Simulation summary

Calculations on Sc6CN2 [C2/m] with DFT (r2SCAN) yield a mass density of 3.47 g/cm³, a signed distance to the hull of all other phases (positive above) of 22 meV/atom, a cohesion energy of 5.75 eV/atom and a D(EF) of 0.54 per eV per atom.
Calculations on FeAl15Sn8O32 [P1] with HSEsol yield a mass density of 4.13 g/cm³ and a signed distance to the hull of all other phases (positive above) of 125 meV/atom.
With rev-vdW-DF2, we obtain for AgCuSe4 [P21/m] a mass density of 6.14 g/cm³, a signed distance to the hull of all other phases (positive above) of 19 meV/atom and a D(EF) of 0.17 per eV per atom.
Calculations on Ti8SnSi7 [P-1] with DFT (r2SCAN) yield a mass density of 4.70 g/cm³, a signed distance to the hull of all other phases (positive above) of 82 meV/atom, a cohesion energy of 5.27 eV/atom and a D(EF) of 0.26 per eV per atom.
With r2SCAN+rVV10, we obtain for HgAg2GeTe2Se2 [C2, monoclinic] a mass density of 6.50 g/cm³, a signed distance to the hull of all other phases (positive above) of 36 meV/atom and a cohesion energy of 2.84 eV/atom.
With DFT (PBEsol), we obtain for the iridium germanide IrGe [Pnma, orthorhombic] a mass density of 14.26 g/cm³, a signed distance to the hull of all other phases (positive above) of -5 meV/atom and a D(EF) of 0.56 per eV per atom.
Calculations on the barium scandium sulfide BaSc2S4 [Pnma, orthorhombic] with DFT (r2SCAN) yield a mass density of 3.69 g/cm³, a signed distance to the hull of all other phases (positive above) of -20 meV/atom and a cohesion energy of 5.44 eV/atom.
With r2SCAN+rVV10, we obtain for TaAg3Se2S2 [C2, monoclinic] a mass density of 6.41 g/cm³, a signed distance to the hull of all other phases (positive above) of 74 meV/atom and a cohesion energy of 4.10 eV/atom.
Calculations on Ru2FeSi [Fm-3m] with DFT (r2SCAN) yield a mass density of 9.39 g/cm³, a signed distance to the hull of all other phases (positive above) of -76 meV/atom, a cohesion energy of 5.93 eV/atom and a D(EF) of 0.52 per eV per atom.
With r2SCAN+rVV10, we obtain for AlZnAsSe [R3m, rhombohedral] a mass density of 4.54 g/cm³, a signed distance to the hull of all other phases (positive above) of 0 meV/atom and a cohesion energy of 3.51 eV/atom.
Calculations on ordered Hf0.125Ti0.875O2 [Imm2, orthorhombic] (non-spin-polarized) with r2SCANh yield a mass density of 5.02 g/cm³.
With r2SCAN+rVV10, we obtain for the iron aluminum germanide Fe3Al2Ge [P-3m1, trigonal] (non-spin-polarized) a mass density of 7.19 g/cm³, a cohesion energy of 4.42 eV/atom and a D(EF) of 1.024 per eV per atom.
With DFT (PBEsol), we obtain for the scandium zirconium oxide Sc3ZrO [Pm-3m, cubic] a mass density of 4.52 g/cm³, a signed distance to the hull of all other phases (positive above) of 93 meV/atom and a D(EF) of 1.31 per eV per atom.
With DFT (r2SCAN), we obtain for Y4SeS2 [R-3m, rhombohedral] a mass density of 4.89 g/cm³, a signed distance to the hull of all other phases (positive above) of -1 meV/atom, a cohesion energy of 5.44 eV/atom and a D(EF) of 0.41 per eV per atom.
With r2SCAN+rVV10, we obtain for the lanthanum aluminum telluride La2AlTe [Cmcm, orthorhombic] a mass density of 5.60 g/cm³, a signed distance to the hull of all other phases (positive above) of 36 meV/atom, a cohesion energy of 4.80 eV/atom and a D(EF) of 0.54 per eV per atom.
Calculations on intermetallic Fe3Pt4Cu [P4/mmm, tetragonal] with DFT (r2SCAN) yield a mass density of 15.18 g/cm³, a signed distance to the hull of all other phases (positive above) of 14 meV/atom, a cohesion energy of 5.40 eV/atom and a D(EF) of 0.51 per eV per atom.